Calculated properties

IrAl [P3m1] (with the lattice vectors of NiAl) was studied in r2SCAN, where its ρλ along the c-axis equals 16.36 10⁻¹⁶ Ω m².
Be2Cl3I [Cm] was studied in HSE06+D3, where its unit-cell parameter a equals 12.08 Å, its b lattice parameter equals 5.370 Å, its unit cell dimension c equals 5.730 Å, its calculated density equals 2.477 g/cm³, its average nearest-neighbor distance equals 2.085 Å and its lattice parameter β (conventional cell) equals 115.0 °.
Nb6PtSn [Pm-3] was studied in PET-MAD-S 1.6 (machine-learned potential), where its speed of sound (longitudinal, polycrystalline) equals 4.801 km/s, its speed of sound (shear waves, polycrystal) equals 2.300 km/s and its elastic Debye temperature θD equals 293.6 K.
Within LDA, TaN [Pm-3m] (on the lattice of WN) is found to have an electronic density of states near the Fermi level (within about 0.2 eV) of 0.674 states/eV per atom.